Calculated properties

Formula, Symmetry, Case, Theory, Result
α-PbO2-type GeO2, Pbcn, "Au substituting for Ge, 1 in 16", DFT-LDA, calculated HOMO-LUMO gap 0.352 eV
BiIn₂SbTe₄, P2/m, "neutral tellurium monovacancy (next to 1 Bi, 3 In and 2 Sb), 32-site supercell", r2SCAN-L, calculated HOMO-LUMO gap 0.000 eV
wolframite-type NbInO₄, -, "manganese on the indium site, on 1 of 4 sublattice sites", HSE06 hybrid DFT, calculated HOMO-LUMO gap 2.342 eV; total magnetic moment per cell 4 μB; maximum local spin moment 3.544 μB
SnHgAg₂S₂Se₂, Fmm2, "tantalum on the tin site, on 1 of 4 sublattice sites", AM05, calculated HOMO-LUMO gap 0.000 eV